At the LDA level, a neutral tin vacancy in PbSnO2 (P4mm) (32-atom supercell, referenced to the pure elements) (remark: doubtful: it includes the strain energy of another functional's geometry) shows an E_form of 3.11 eV.
According to GGA-PBE, a neutral tellurium vacancy in rock-salt lead monotelluride (32-atom supercell, Te-rich conditions) (remark: doubtful: it includes the strain energy of another functional's geometry) has an E_form of 1.87 eV.
According to MACE-MPA-0 (machine-learned potential), a neutral native silicon interstitial in ordered Ge0.8Si0.2 (C2/m) (30-atom supercell, Si-rich conditions) has an E_form of 2.89 eV.
At the GGA-PBEsol level, a neutral Si vacancy in fluorite-type CoSi2 (Fm-3m) (24-atom cell, Co-rich) shows an E_form of 1.98 eV.
At the vdW-DF-C09 level, a neutral aluminum antisite on the gallium site (site 1 of 5) in Ga5AlN6 (Cm) (36-atom supercell, referenced to the pure elements) (remark: doubtful: it includes the strain energy of another functional's geometry) shows an E_form of -1.89 eV.
At the LDA level, a neutral Sn-on-Si antisite in SnSiO4 (Cmmm) (24-atom cell, from the pure elements) (remark: doubtful: it includes the strain energy of another functional's geometry) shows an E_form of 3.16 eV.
At the PET-OMat-S (machine-learned potential) level, a neutral native gallium interstitial in ordered Ga0.75Al0.25N (P3m1) (32-atom supercell, referenced to the pure elements) shows an E_form of 8.34 eV.
At the MACE-MPA-0 (machine-learned potential) level, a neutral Mo-on-Se antisite (site 3 of 6) in WMoSSe3 (P3m1) (36-atom cell, from the pure elements) (remark: doubtful: it includes the strain energy of another functional's geometry) shows an E_form of 3.65 eV.
At the GGA-PBEsol level, a neutral niobium vacancy in HfZrNbN3 (I4mm) (30-atom supercell, referenced to the pure elements) shows an E_form of 0.77 eV.
According to PET-OMat-S (machine-learned potential), a neutral Cd vacancy (next to 1 S and 3 Se) in Cd2SSe (R3m) (28-atom cell, from the pure elements) has an E_form of 3.40 eV.
According to r²SCAN, a neutral Mg-on-Zn antisite in Mg3ZnO4 (R-3m) (32-atom cell, from the pure elements) (remark: doubtful: it includes the strain energy of another functional's geometry) has an E_form of -2.95 eV.
According to WC, a neutral In vacancy in InAlSn2O6 (R3) (40-atom cell, from the pure elements) (remark: doubtful: it includes the strain energy of another functional's geometry) has an E_form of 1.08 eV.
At the SevenNet-0 (machine-learned potential) level, a neutral magnesium vacancy (site 2 of 2) in MgZn2O3 (P3m1) (36-atom supercell, referenced to the pure elements) shows an E_form of 7.94 eV.
At the SevenNet-0 (machine-learned potential) level, a neutral oxygen vacancy (site 4 of 4) in BaSrTi2O6 (BST 50/50) (P4mm) (30-atom supercell, referenced to the pure elements) shows an E_form of 5.20 eV.
At the PET-MAD-S 1.6 (machine-learned potential) level, a neutral titanium vacancy (site 3 of 3) in Nb3Ti5Si8 (Cmmm) (32-atom supercell, referenced to the pure elements) shows an E_form of 1.67 eV.
At the rev-vdW-DF2 level, a neutral tin antisite on the titanium site in TiSnS2Se2 (P3m1) (24-atom supercell, referenced to the pure elements) (remark: doubtful: it includes the strain energy of another functional's geometry) shows an E_form of 3.34 eV.
At the SevenNet-0 (machine-learned potential) level, a neutral Nb-on-Hf antisite in HfNb2CN2 (P-3m1) (24-atom cell, from the pure elements) shows an E_form of 2.12 eV.
At the rev-vdW-DF2 level, a neutral platinum vacancy in PtNiS2 (R3m) (28-atom supercell, referenced to the pure elements) shows an E_form of 1.58 eV.
According to rev-vdW-DF2, a neutral nitrogen vacancy (site 4 of 8) in ScB7N8 (Cm) (48-atom supercell, referenced to the pure elements) has an E_form of 5.99 eV.
According to r²SCAN, a neutral aluminum antisite on the arsenic site (next to 1 Al and 3 B) in BAl3P2As2 (P3m1) (32-atom supercell, referenced to the pure elements) has an E_form of 2.06 eV.
According to GGA-PBEsol, a neutral zirconium vacancy (next to 4 C and 2 N) in Zr2CN (P4/mmm) (32-atom supercell, referenced to the pure elements) has an E_form of 6.86 eV.
According to r²SCAN, a neutral lead vacancy (site 2 of 4) in Pb4SnSe2Te3 (Cm) (30-atom supercell, referenced to the pure elements) has an E_form of 1.85 eV.
At the r²SCAN level, a neutral gallium vacancy in GaAlS3 (P-1) (30-atom supercell, referenced to the pure elements) (remark: doubtful: it includes the strain energy of another functional's geometry) shows an E_form of 4.37 eV.
At the PET-OMat-S (machine-learned potential) level, a neutral hafnium antisite on the zirconium site in ordered Hf0.5Zr0.5H2 (C2/m) (24-atom supercell, referenced to the pure elements) shows an E_form of 0.28 eV.